Simulation summary

1. NbWMo in Cmcm: PET-OMat-S (machine-learned potential) enthalpy of formation -0.05 eV per atom
2. WVO4(0 1 0) in Cmmm, 3.4-Å-thick slab: WC net spin moment 0.43 Bohr magnetons per atom
3. CoNiAl2(1 1 0) in P4/mmm, 10.2-Å-thick slab: r²SCAN net spin moment 0.17 Bohr magnetons per atom
4. ordered Ge0.5Si0.5O2(0 1 0) in Cmmm, 12.3-Å-thick slab: PBEsol valence band maximum below the vacuum level 7.82 eV